Computed values

- Ag3BO3 in R32, no. 155, r2SCAN-relaxed structure: r²SCAN (remark: the lattice has imaginary phonons at 295 K in one or more functionals) G/A (ballistic) across (0001) 0.0624 ×10¹⁵ S/m², G/A (ballistic) across (10-10) 0.0580 ×10¹⁵ S/m², G/A (ballistic) across (11-20) 0.0583 ×10¹⁵ S/m², G/A (ballistic) across (10-11) 0.0622 ×10¹⁵ S/m²
- hydrogenated a-SiCN containing 39 atom % H (Si36N22C28H54 supercell), one CO molecule, at the bottleneck of one simulation cell, centered 2.1 Å from the nearest atom of the unperturbed glass, shortest guest–host contact O···H 2.32 Å: rev-vdW-DF2 on r2SCAN+rVV10 geometries (remark: not checked against measurements; the glass is a bond-switching model; for the intact gas, which may also react with the glass) E_a for permeation (highest transition state on the easiest route through the glass vs. the free gas) 0.11 eV, diffusion energy barrier ΔE_diff (top of the easiest pathway through the glass, with the lowest-energy site as zero) 0.40 eV
- OH on an amorphous SiO2 surface with an Si-CH3 density of 4.1 nm⁻², undissociated, 0.69 molecules/nm²: RPBE-D3//r2SCAN+rVV10 (remark: not checked against measurements; one small patch, and a learned potential made the glass; at best metastable, as a reacted form is lower in r2SCAN+rVV10; a bond of the surface opens) adsorbate binding energy E_b (more negative = stronger binding) -1.46 eV
- aluminum oxide Al2O3 in R-3c, no. 167, corundum-type, [10-11] tensile loading, remaining stresses kept at zero: r²SCAN (remark: on a coarse k-mesh that may miss the band edges) E_g at σ_max(r2SCAN) 5.66 eV
- amorphous In-Ga-Zn oxide (In:Ga:Zn = 4:2:3), O atom (bonded to 1 In and 3 Ga at 1.90 to 2.36 Å), defect-free, quenched sample 3: HSE06 on r2SCAN geometries (remark: such values missed their lab check; a learned potential made the glass) oxygen-17 quadrupolar coupling C_Q -2.46 MHz
- gaseous HfCl3(OPh), name: trichloro(phenoxo)hafnium: ωB97M-V//ωB97X-D3(BJ) positive-ion energy change on relaxing from the neutral's geometry -0.42 eV, E(anion, optimized) − E(anion, neutral geometry) -0.87 eV
- amorphous 1:3:6 indium-gallium-zinc oxide, Zn atom (bonded to 4 O; to 3 O without the defect; 2.91 Å from the defect) at interstitial H (charge -1; as a hydroxyl; nearest metals Zn at 2.4 Å, Zn at 2.4 Å, In at 2.6 Å, Zn at 2.7 Å and Zn at 2.7 Å): r²SCAN (remark: not checked against measurements; a learned potential made the glass; metals trap two of the electrons, and in HSE06 such forms are almost never as stable as charge +1; without the cell's charged background, about 0.2 eV higher per unit of positive charge; with the core hole its sign may differ) initial-state chemical shift of the Zn 1s binding energy from its mean in the defect-free film -0.25 eV, initial-state Zn 1s core-level shift (CLS) from the same atom's binding energy in the pristine structure -0.96 eV
- Al(CH3)Br2(ads) → AlBr2(ads) + CH3(ads) on Al3Ti(110) with Al termination: rev-vdW-DF2 Al-C bond length in the transition state (breaking bond) 2.66 Å, magnitude of the imaginary frequency at the transition state in the rigid-slab approximation 75 cm-1, net Bader charge of the adsorbate at the transition state -1.35 e, ΔZPE‡ (forward) -0.01 eV